Relaxed structures from a DFT study of V at the Σ11 (113)[1-10] symmetric tilt grain boundary in fcc Cu

They can include metastable forms and reference structures, such as a clean host or a free molecule. Learned potentials proposed many of the starting structures, and made any amorphous part.

A periodic cell (Cu175V, net moment 2.5 μB), relaxed in r2SCAN with the first 24 atoms held:
176
Lattice="5.0567 -8.3857 0 5.0567 8.3857 0 0 0 24.0057" pbc="T T T"
Cu 5.689 -6.271 0
Cu 1.896 -2.078 0
Cu 4.424 -2.078 0
Cu 6.953 -2.078 0
Cu 3.16 2.115 0
Cu 5.689 2.115 0
Cu 8.217 2.115 0
Cu 4.424 6.308 0
Cu 3.16 -3.997 1.195
Cu 5.689 -3.997 1.195
Cu 1.896 0.196 1.195
Cu 4.425 0.196 1.195
Cu 6.953 0.196 1.195
Cu 9.481 0.196 1.195
Cu 3.16 4.389 1.195
Cu 5.689 4.389 1.195
Cu 3.16 -3.997 22.811
Cu 5.689 -3.997 22.811
Cu 1.896 0.196 22.811
Cu 4.425 0.196 22.811
Cu 6.953 0.196 22.811
Cu 9.481 0.196 22.811
Cu 3.16 4.389 22.811
Cu 5.689 4.389 22.811
Cu 4.428 -5.913 2.201
Cu 3.163 -1.721 2.199
Cu 5.692 -1.721 2.202
Cu 8.219 -1.721 2.202
Cu 1.899 2.473 2.202
Cu 4.427 2.473 2.201
Cu 6.956 2.475 2.201
Cu 5.691 6.665 2.199
Cu 4.431 -3.62 3.325
Cu 6.958 -3.623 3.327
Cu 0.637 0.571 3.323
Cu 3.166 0.571 3.323
Cu 5.698 0.572 3.318
Cu 8.219 0.572 3.318
Cu 4.428 4.766 3.325
Cu 6.958 4.764 3.323
Cu 5.697 -5.53 4.372
Cu 1.905 -1.339 4.365
Cu 4.435 -1.339 4.368
Cu 6.962 -1.339 4.372
Cu 3.17 2.856 4.372
Cu 5.697 2.855 4.367
Cu 8.225 2.855 4.367
Cu 4.432 7.047 4.369
Cu 3.172 -3.237 5.464
Cu 5.702 -3.237 5.473
Cu 1.908 0.959 5.459
Cu 4.444 0.952 5.453
Cu 6.964 0.952 5.465
Cu 9.485 0.953 5.455
Cu 3.171 5.148 5.473
Cu 5.7 5.149 5.466
Cu 4.434 -5.141 6.521
Cu 6.967 -5.145 6.534
Cu 3.172 -0.95 6.518
Cu 0.652 -0.949 6.518
Cu 5.702 -0.949 6.529
Cu 8.234 -0.948 6.53
Cu 4.444 3.244 6.522
Cu 6.968 3.236 6.519
Cu 5.691 -7.048 7.601
Cu 1.913 -2.869 7.618
Cu 4.432 -2.838 7.62
Cu 6.97 -2.841 7.628
Cu 3.19 1.336 7.6
Cu 5.71 1.34 7.62
Cu 8.229 1.342 7.621
Cu 4.452 5.549 7.62
Cu 3.176 -4.767 8.672
Cu 5.694 -4.74 8.663
Cu 1.916 -0.6 8.668
Cu 4.437 -0.567 8.677
Cu 6.971 -0.568 8.677
Cu 9.506 -0.567 8.679
Cu 3.194 3.646 8.662
Cu 5.711 3.617 8.672
Cu 4.421 -6.677 9.802
Cu 3.183 -2.495 9.802
Cu 5.705 -2.468 9.799
Cu 8.244 -2.468 9.8
V 1.92 1.723 9.808
Cu 4.473 1.706 9.8
Cu 6.975 1.711 9.8
Cu 5.71 5.891 9.802
Cu 4.455 -4.412 10.811
Cu 6.972 -4.354 10.828
Cu 0.637 -0.237 10.827
Cu 3.198 -0.237 10.826
Cu 5.717 -0.21 10.818
Cu 8.234 -0.208 10.818
Cu 4.437 3.973 10.81
Cu 6.975 3.977 10.814
Cu 5.709 -6.321 12.038
Cu 1.926 -2.14 12.009
Cu 4.462 -2.147 12.016
Cu 6.983 -2.104 12.019
Cu 3.201 2.061 12.038
Cu 5.723 2.059 12.014
Cu 8.244 2.061 12.015
Cu 4.446 6.236 12.015
Cu 4.45 -4.407 13.21
Cu 6.986 -4.398 13.206
Cu 0.663 -0.212 13.21
Cu 3.191 -0.213 13.21
Cu 5.717 -0.208 13.21
Cu 8.251 -0.209 13.21
Cu 4.461 3.978 13.21
Cu 6.983 3.98 13.204
Cu 4.447 -6.68 14.232
Cu 3.187 -2.485 14.214
Cu 5.718 -2.487 14.216
Cu 8.245 -2.487 14.216
Cu 1.924 1.708 14.221
Cu 4.46 1.706 14.231
Cu 6.982 1.706 14.218
Cu 5.718 5.901 14.214
Cu 3.184 -4.773 15.34
Cu 5.713 -4.774 15.337
Cu 1.921 -0.582 15.342
Cu 4.449 -0.584 15.339
Cu 6.978 -0.583 15.34
Cu 9.507 -0.584 15.339
Cu 3.187 3.612 15.337
Cu 5.717 3.613 15.341
Cu 5.709 -7.057 16.385
Cu 1.918 -2.862 16.385
Cu 4.446 -2.863 16.383
Cu 6.974 -2.863 16.385
Cu 3.182 1.329 16.384
Cu 5.714 1.33 16.391
Cu 8.235 1.329 16.391
Cu 4.446 5.523 16.384
Cu 4.443 -5.155 17.482
Cu 6.971 -5.155 17.481
Cu 0.649 -0.963 17.486
Cu 3.179 -0.962 17.485
Cu 5.706 -0.961 17.483
Cu 8.236 -0.962 17.483
Cu 4.442 3.231 17.482
Cu 6.971 3.232 17.485
Cu 3.175 -3.245 18.539
Cu 5.702 -3.246 18.538
Cu 1.91 0.948 18.539
Cu 4.438 0.947 18.539
Cu 6.967 0.946 18.545
Cu 9.495 0.946 18.538
Cu 3.175 5.14 18.538
Cu 5.702 5.14 18.539
Cu 5.699 -5.537 19.637
Cu 1.907 -1.344 19.638
Cu 4.435 -1.345 19.639
Cu 6.963 -1.344 19.637
Cu 3.17 2.849 19.637
Cu 5.699 2.848 19.637
Cu 8.228 2.848 19.637
Cu 4.434 7.04 19.639
Cu 4.431 -3.626 20.682
Cu 6.959 -3.626 20.681
Cu 0.638 0.568 20.681
Cu 3.167 0.568 20.682
Cu 5.694 0.567 20.684
Cu 8.225 0.567 20.683
Cu 4.431 4.76 20.682
Cu 6.959 4.76 20.681
Cu 4.427 -5.914 21.805
Cu 3.163 -1.722 21.805
Cu 5.692 -1.723 21.806
Cu 8.219 -1.723 21.805
Cu 1.899 2.47 21.805
Cu 4.427 2.471 21.805
Cu 6.956 2.471 21.805
Cu 5.691 6.664 21.805

A periodic cell (Cu175V, net moment 2.5 μB), relaxed in r2SCAN with the first 24 atoms held:
176
Lattice="5.0567 -8.3857 0 5.0567 8.3857 0 0 0 24.0057" pbc="T T T"
Cu 5.689 -6.271 0
Cu 1.896 -2.078 0
Cu 4.424 -2.078 0
Cu 6.953 -2.078 0
Cu 3.16 2.115 0
Cu 5.689 2.115 0
Cu 8.217 2.115 0
Cu 4.424 6.308 0
Cu 3.16 -3.997 1.195
Cu 5.689 -3.997 1.195
Cu 1.896 0.196 1.195
Cu 4.425 0.196 1.195
Cu 6.953 0.196 1.195
Cu 9.481 0.196 1.195
Cu 3.16 4.389 1.195
Cu 5.689 4.389 1.195
Cu 3.16 -3.997 22.811
Cu 5.689 -3.997 22.811
Cu 1.896 0.196 22.811
Cu 4.425 0.196 22.811
Cu 6.953 0.196 22.811
Cu 9.481 0.196 22.811
Cu 3.16 4.389 22.811
Cu 5.689 4.389 22.811
Cu 4.425 -5.914 2.195
Cu 3.163 -1.721 2.2
Cu 5.693 -1.72 2.202
Cu 8.22 -1.722 2.204
Cu 1.9 2.472 2.2
Cu 4.428 2.472 2.2
Cu 6.96 2.472 2.194
Cu 5.69 6.667 2.202
Cu 4.43 -3.621 3.323
Cu 6.958 -3.62 3.327
Cu 0.636 0.571 3.325
Cu 3.166 0.57 3.321
Cu 5.696 0.571 3.324
Cu 8.223 0.57 3.326
Cu 4.43 4.766 3.327
Cu 6.957 4.765 3.323
Cu 5.69 -5.533 4.357
Cu 1.905 -1.339 4.369
Cu 4.434 -1.338 4.367
Cu 6.964 -1.338 4.375
Cu 3.17 2.858 4.362
Cu 5.706 2.851 4.355
Cu 8.226 2.851 4.367
Cu 4.432 7.047 4.376
Cu 3.172 -3.245 5.461
Cu 5.696 -3.235 5.466
Cu 1.913 0.956 5.461
Cu 4.434 0.955 5.46
Cu 6.963 0.957 5.472
Cu 9.495 0.958 5.473
Cu 3.172 5.145 5.48
Cu 5.705 5.15 5.466
Cu 6.952 -5.151 6.505
Cu 4.435 -5.145 6.524
Cu 3.175 -0.97 6.521
Cu 0.656 -0.937 6.524
Cu 5.695 -0.939 6.524
Cu 8.232 -0.942 6.53
Cu 4.452 3.233 6.504
Cu 6.971 3.24 6.523
Cu 5.712 -7.042 7.635
Cu 1.918 -2.857 7.623
Cu 4.437 -2.855 7.623
Cu 6.957 -2.831 7.617
Cu 3.179 1.303 7.616
Cu 5.699 1.343 7.633
Cu 8.233 1.342 7.63
Cu 4.456 5.555 7.616
Cu 3.181 -4.771 8.675
Cu 5.684 -4.768 8.68
Cu 1.913 -0.589 8.68
Cu 4.448 -0.589 8.68
Cu 6.972 -0.567 8.679
Cu 9.501 -0.567 8.68
V 3.181 3.613 8.693
Cu 5.734 3.615 8.677
Cu 4.444 -6.676 9.809
Cu 3.185 -2.489 9.8
Cu 5.718 -2.491 9.8
Cu 8.239 -2.458 9.823
Cu 1.904 1.684 9.822
Cu 4.463 1.685 9.82
Cu 6.98 1.708 9.809
Cu 5.707 5.894 9.799
Cu 4.438 -4.405 10.818
Cu 6.947 -4.395 10.849
Cu 0.642 -0.23 10.82
Cu 3.183 -0.221 10.814
Cu 5.723 -0.228 10.82
Cu 8.239 -0.191 10.827
Cu 4.481 3.989 10.847
Cu 6.989 3.979 10.817
Cu 5.716 -6.328 12.017
Cu 1.924 -2.133 12.006
Cu 4.455 -2.132 12.007
Cu 6.987 -2.13 12.023
Cu 3.192 2.07 12.006
Cu 5.724 2.057 12.017
Cu 8.248 2.07 12.022
Cu 4.449 6.254 12.022
Cu 4.462 -4.4 13.207
Cu 6.988 -4.404 13.231
Cu 0.665 -0.21 13.205
Cu 3.191 -0.208 13.202
Cu 5.717 -0.21 13.206
Cu 8.248 -0.21 13.212
Cu 4.452 3.981 13.23
Cu 6.978 3.986 13.206
Cu 4.454 -6.677 14.216
Cu 3.188 -2.483 14.212
Cu 5.717 -2.483 14.215
Cu 8.245 -2.482 14.227
Cu 1.926 1.706 14.216
Cu 4.452 1.706 14.216
Cu 6.981 1.708 14.217
Cu 5.717 5.903 14.214
Cu 3.185 -4.772 15.335
Cu 5.711 -4.776 15.345
Cu 1.922 -0.581 15.337
Cu 4.449 -0.582 15.337
Cu 6.976 -0.579 15.34
Cu 9.508 -0.579 15.34
Cu 3.186 3.609 15.35
Cu 5.717 3.61 15.346
Cu 5.71 -7.056 16.386
Cu 1.917 -2.862 16.381
Cu 4.446 -2.862 16.381
Cu 6.972 -2.863 16.387
Cu 3.181 1.329 16.385
Cu 5.709 1.33 16.386
Cu 8.238 1.332 16.384
Cu 4.448 5.523 16.387
Cu 4.44 -5.154 17.485
Cu 6.971 -5.155 17.486
Cu 0.65 -0.961 17.484
Cu 3.178 -0.961 17.481
Cu 5.706 -0.961 17.484
Cu 8.235 -0.96 17.482
Cu 4.443 3.231 17.487
Cu 6.973 3.232 17.485
Cu 3.174 -3.244 18.535
Cu 5.701 -3.246 18.539
Cu 1.91 0.947 18.539
Cu 4.437 0.947 18.539
Cu 6.967 0.947 18.539
Cu 9.494 0.947 18.539
Cu 3.174 5.141 18.539
Cu 5.703 5.14 18.54
Cu 5.699 -5.538 19.636
Cu 1.907 -1.344 19.637
Cu 4.434 -1.344 19.637
Cu 6.963 -1.344 19.637
Cu 3.171 2.849 19.639
Cu 5.699 2.848 19.637
Cu 8.228 2.848 19.64
Cu 4.435 7.041 19.637
Cu 4.429 -3.625 20.681
Cu 6.959 -3.626 20.681
Cu 0.638 0.567 20.682
Cu 3.166 0.568 20.682
Cu 5.694 0.567 20.681
Cu 8.223 0.567 20.682
Cu 4.431 4.76 20.682
Cu 6.96 4.761 20.682
Cu 4.429 -5.915 21.805
Cu 3.163 -1.721 21.806
Cu 5.692 -1.722 21.804
Cu 8.22 -1.722 21.805
Cu 1.899 2.471 21.805
Cu 4.427 2.471 21.806
Cu 6.954 2.471 21.805
Cu 5.691 6.664 21.805

A periodic cell (Cu175V, net moment 2.7 μB), relaxed in r2SCAN with the first 24 atoms held:
176
Lattice="5.0567 -8.3857 0 5.0567 8.3857 0 0 0 24.0057" pbc="T T T"
Cu 5.689 -6.271 0
Cu 1.896 -2.078 0
Cu 4.424 -2.078 0
Cu 6.953 -2.078 0
Cu 3.16 2.115 0
Cu 5.689 2.115 0
Cu 8.217 2.115 0
Cu 4.424 6.308 0
Cu 3.16 -3.997 1.195
Cu 5.689 -3.997 1.195
Cu 1.896 0.196 1.195
Cu 4.425 0.196 1.195
Cu 6.953 0.196 1.195
Cu 9.481 0.196 1.195
Cu 3.16 4.389 1.195
Cu 5.689 4.389 1.195
Cu 3.16 -3.997 22.811
Cu 5.689 -3.997 22.811
Cu 1.896 0.196 22.811
Cu 4.425 0.196 22.811
Cu 6.953 0.196 22.811
Cu 9.481 0.196 22.811
Cu 3.16 4.389 22.811
Cu 5.689 4.389 22.811
Cu 4.427 -5.914 2.201
Cu 3.164 -1.721 2.2
Cu 5.691 -1.722 2.201
Cu 8.219 -1.722 2.2
Cu 1.899 2.472 2.201
Cu 4.427 2.472 2.202
Cu 6.956 2.472 2.202
Cu 5.691 6.664 2.2
Cu 4.43 -3.623 3.325
Cu 6.957 -3.623 3.325
Cu 0.637 0.57 3.323
Cu 3.165 0.57 3.325
Cu 5.694 0.569 3.318
Cu 8.222 0.569 3.325
Cu 4.428 4.763 3.324
Cu 6.959 4.762 3.324
Cu 5.697 -5.534 4.371
Cu 1.905 -1.342 4.366
Cu 4.434 -1.342 4.37
Cu 6.96 -1.342 4.37
Cu 3.167 2.852 4.371
Cu 5.697 2.853 4.367
Cu 8.227 2.852 4.37
Cu 4.432 7.044 4.367
Cu 3.173 -3.241 5.468
Cu 5.7 -3.243 5.472
Cu 1.908 0.95 5.465
Cu 4.44 0.951 5.459
Cu 6.96 0.951 5.461
Cu 9.492 0.95 5.465
Cu 3.17 5.145 5.468
Cu 5.7 5.144 5.465
Cu 4.438 -5.147 6.529
Cu 6.967 -5.147 6.529
Cu 0.646 -0.958 6.519
Cu 3.178 -0.957 6.522
Cu 5.703 -0.957 6.527
Cu 8.229 -0.957 6.523
Cu 4.44 3.237 6.521
Cu 6.966 3.237 6.522
Cu 5.706 -7.046 7.611
Cu 1.915 -2.858 7.618
Cu 4.444 -2.856 7.63
Cu 6.969 -2.855 7.63
Cu 3.186 1.334 7.606
Cu 5.706 1.332 7.621
Cu 8.225 1.336 7.609
Cu 4.441 5.528 7.619
Cu 3.175 -4.764 8.668
Cu 5.708 -4.768 8.682
Cu 1.916 -0.576 8.656
Cu 4.443 -0.573 8.675
Cu 6.974 -0.572 8.676
Cu 9.502 -0.575 8.657
Cu 3.185 3.621 8.668
Cu 5.709 3.61 8.664
Cu 4.435 -6.676 9.764
Cu 3.177 -2.464 9.794
Cu 5.711 -2.471 9.8
Cu 8.247 -2.462 9.793
Cu 1.929 1.708 9.762
Cu 4.45 1.716 9.791
Cu 6.971 1.718 9.793
Cu 5.712 5.886 9.777
Cu 4.437 -4.384 10.804
Cu 6.989 -4.384 10.802
Cu 0.655 -0.257 10.783
Cu 3.17 -0.187 10.81
Cu 5.709 -0.199 10.809
Cu 8.25 -0.186 10.811
Cu 4.454 3.994 10.803
Cu 6.971 3.995 10.804
V 5.719 -6.385 12.003
Cu 1.926 -2.132 12.003
Cu 4.45 -2.109 12.004
Cu 6.986 -2.111 12.003
Cu 3.225 2.097 12.002
Cu 5.72 2.07 12.003
Cu 8.214 2.098 12.004
Cu 4.454 6.254 12.003
Cu 4.441 -4.382 13.204
Cu 6.993 -4.386 13.203
Cu 0.664 -0.257 13.223
Cu 3.18 -0.187 13.196
Cu 5.721 -0.199 13.198
Cu 8.261 -0.186 13.196
Cu 4.459 3.994 13.202
Cu 6.976 3.995 13.203
Cu 4.442 -6.676 14.243
Cu 3.18 -2.463 14.213
Cu 5.716 -2.471 14.206
Cu 8.25 -2.463 14.212
Cu 1.935 1.708 14.244
Cu 4.456 1.717 14.214
Cu 6.977 1.718 14.215
Cu 5.715 5.886 14.229
Cu 3.18 -4.764 15.338
Cu 5.714 -4.768 15.325
Cu 4.449 -0.572 15.331
Cu 6.979 -0.571 15.331
Cu 9.507 -0.575 15.35
Cu 3.189 3.621 15.339
Cu 5.713 3.611 15.343
Cu 1.921 -0.576 15.35
Cu 5.71 -7.046 16.395
Cu 1.918 -2.858 16.387
Cu 4.447 -2.856 16.376
Cu 6.973 -2.855 16.376
Cu 3.191 1.335 16.399
Cu 5.71 1.332 16.385
Cu 8.23 1.335 16.398
Cu 4.444 5.528 16.387
Cu 4.442 -5.147 17.478
Cu 6.971 -5.147 17.478
Cu 0.65 -0.958 17.488
Cu 3.182 -0.957 17.484
Cu 5.707 -0.957 17.48
Cu 8.232 -0.957 17.484
Cu 4.444 3.238 17.485
Cu 6.97 3.236 17.485
Cu 3.176 -3.241 18.538
Cu 5.702 -3.242 18.534
Cu 1.91 0.95 18.54
Cu 4.443 0.951 18.546
Cu 6.963 0.951 18.546
Cu 9.495 0.95 18.54
Cu 3.173 5.145 18.537
Cu 5.703 5.144 18.54
Cu 5.699 -5.534 19.636
Cu 1.907 -1.342 19.64
Cu 4.436 -1.342 19.636
Cu 6.963 -1.342 19.637
Cu 3.169 2.851 19.636
Cu 5.699 2.853 19.639
Cu 8.229 2.851 19.636
Cu 4.434 7.043 19.64
Cu 4.431 -3.623 20.681
Cu 6.959 -3.623 20.68
Cu 0.638 0.57 20.683
Cu 3.166 0.569 20.681
Cu 5.695 0.569 20.688
Cu 8.223 0.569 20.681
Cu 4.43 4.762 20.682
Cu 6.961 4.762 20.682
Cu 4.427 -5.914 21.805
Cu 3.164 -1.721 21.806
Cu 5.691 -1.721 21.804
Cu 8.219 -1.721 21.805
Cu 1.899 2.472 21.804
Cu 4.427 2.471 21.804
Cu 6.956 2.472 21.804
Cu 5.692 6.664 21.806

A periodic cell (Cu175V, net moment 2.7 μB), relaxed in r2SCAN with the first 24 atoms held:
176
Lattice="5.0567 -8.3857 0 5.0567 8.3857 0 0 0 24.0057" pbc="T T T"
Cu 5.689 -6.271 0
Cu 1.896 -2.078 0
Cu 4.424 -2.078 0
Cu 6.953 -2.078 0
Cu 3.16 2.115 0
Cu 5.689 2.115 0
Cu 8.217 2.115 0
Cu 4.424 6.308 0
Cu 3.16 -3.997 1.195
Cu 5.689 -3.997 1.195
Cu 1.896 0.196 1.195
Cu 4.425 0.196 1.195
Cu 6.953 0.196 1.195
Cu 9.481 0.196 1.195
Cu 3.16 4.389 1.195
Cu 5.689 4.389 1.195
Cu 3.16 -3.997 22.811
Cu 5.689 -3.997 22.811
Cu 1.896 0.196 22.811
Cu 4.425 0.196 22.811
Cu 6.953 0.196 22.811
Cu 9.481 0.196 22.811
Cu 3.16 4.389 22.811
Cu 5.689 4.389 22.811
Cu 4.428 -5.914 2.202
Cu 3.164 -1.72 2.201
Cu 5.692 -1.72 2.202
Cu 8.219 -1.72 2.202
Cu 1.899 2.474 2.2
Cu 4.427 2.472 2.201
Cu 6.955 2.471 2.195
Cu 5.691 6.666 2.201
Cu 4.431 -3.62 3.324
Cu 6.958 -3.62 3.325
Cu 0.637 0.572 3.322
Cu 3.165 0.571 3.322
Cu 5.694 0.571 3.325
Cu 8.221 0.571 3.325
Cu 4.429 4.765 3.324
Cu 6.958 4.766 3.324
Cu 5.698 -5.531 4.369
Cu 1.905 -1.338 4.368
Cu 4.434 -1.337 4.37
Cu 6.962 -1.34 4.372
Cu 3.169 2.855 4.369
Cu 5.7 2.854 4.36
Cu 8.224 2.854 4.36
Cu 4.432 7.049 4.37
Cu 3.173 -3.237 5.465
Cu 5.701 -3.235 5.471
Cu 1.907 0.956 5.464
Cu 4.438 0.955 5.466
Cu 6.965 0.954 5.468
Cu 9.492 0.956 5.466
Cu 5.699 5.149 5.465
Cu 3.172 5.151 5.471
Cu 4.434 -5.146 6.513
Cu 6.968 -5.138 6.521
Cu 5.706 -0.951 6.529
Cu 8.231 -0.951 6.53
Cu 0.646 -0.95 6.523
Cu 3.176 -0.949 6.521
Cu 4.445 3.239 6.512
Cu 6.968 3.237 6.513
Cu 5.711 -7.039 7.614
Cu 1.914 -2.855 7.612
Cu 6.971 -2.851 7.638
Cu 4.439 -2.847 7.619
Cu 3.175 1.345 7.614
Cu 5.705 1.342 7.625
Cu 8.237 1.343 7.626
Cu 4.445 5.537 7.621
Cu 3.173 -4.763 8.657
Cu 5.699 -4.764 8.661
Cu 1.917 -0.58 8.664
Cu 4.437 -0.556 8.667
Cu 6.973 -0.562 8.676
Cu 9.511 -0.553 8.667
Cu 3.19 3.62 8.66
Cu 5.717 3.621 8.655
Cu 4.457 -6.662 9.801
Cu 3.175 -2.471 9.788
Cu 5.694 -2.45 9.79
Cu 8.257 -2.449 9.789
Cu 1.92 1.697 9.786
Cu 4.437 1.722 9.799
Cu 6.974 1.723 9.796
Cu 5.719 5.913 9.788
Cu 4.403 -4.397 10.793
Cu 0.657 -0.214 10.81
Cu 3.182 -0.213 10.81
Cu 5.707 -0.188 10.81
Cu 8.245 -0.187 10.81
Cu 4.495 3.987 10.789
Cu 6.978 3.99 10.8
V 6.978 -4.378 10.876
Cu 5.709 -6.356 12.025
Cu 1.927 -2.135 12.003
Cu 4.463 -2.135 12
Cu 6.98 -2.068 12.03
Cu 3.199 2.032 12.024
Cu 5.723 2.071 12.007
Cu 8.244 2.072 12.007
Cu 4.446 6.25 11.998
Cu 4.478 -4.406 13.188
Cu 0.66 -0.232 13.206
Cu 3.193 -0.231 13.206
Cu 5.71 -0.188 13.205
Cu 8.258 -0.189 13.205
Cu 4.43 3.98 13.185
Cu 6.983 3.985 13.191
Cu 6.982 -4.411 13.296
Cu 4.456 -6.676 14.221
Cu 3.189 -2.496 14.209
Cu 5.713 -2.476 14.214
Cu 8.248 -2.476 14.214
Cu 1.925 1.689 14.227
Cu 4.45 1.711 14.22
Cu 6.981 1.717 14.211
Cu 5.715 5.889 14.208
Cu 3.186 -4.774 15.328
Cu 1.921 -0.59 15.339
Cu 4.448 -0.583 15.336
Cu 6.978 -0.577 15.331
Cu 9.509 -0.583 15.336
Cu 5.713 3.612 15.327
Cu 5.702 -4.779 15.366
Cu 3.197 3.606 15.366
Cu 5.709 -7.062 16.389
Cu 1.917 -2.864 16.381
Cu 4.442 -2.861 16.38
Cu 6.973 -2.863 16.382
Cu 3.183 1.324 16.39
Cu 5.711 1.332 16.382
Cu 8.237 1.331 16.381
Cu 4.448 5.525 16.38
Cu 4.435 -5.155 17.489
Cu 6.97 -5.16 17.489
Cu 0.65 -0.964 17.484
Cu 3.178 -0.964 17.484
Cu 5.707 -0.961 17.479
Cu 8.234 -0.961 17.479
Cu 4.449 3.231 17.489
Cu 6.97 3.233 17.478
Cu 3.174 -3.245 18.537
Cu 5.701 -3.246 18.536
Cu 1.91 0.943 18.543
Cu 4.44 0.947 18.539
Cu 6.966 0.947 18.536
Cu 9.493 0.946 18.539
Cu 3.174 5.14 18.536
Cu 5.702 5.141 18.537
Cu 5.698 -5.539 19.638
Cu 1.906 -1.347 19.639
Cu 4.436 -1.345 19.637
Cu 6.963 -1.344 19.635
Cu 3.171 2.848 19.639
Cu 5.702 2.848 19.639
Cu 8.225 2.848 19.639
Cu 4.434 7.041 19.637
Cu 4.43 -3.626 20.681
Cu 6.959 -3.625 20.68
Cu 0.637 0.566 20.682
Cu 3.167 0.566 20.682
Cu 5.695 0.568 20.682
Cu 8.223 0.567 20.682
Cu 4.431 4.76 20.682
Cu 6.959 4.759 20.68
Cu 4.427 -5.915 21.805
Cu 3.163 -1.722 21.805
Cu 5.692 -1.722 21.804
Cu 8.22 -1.722 21.804
Cu 1.899 2.471 21.804
Cu 4.427 2.471 21.805
Cu 6.956 2.47 21.808
Cu 5.691 6.663 21.805
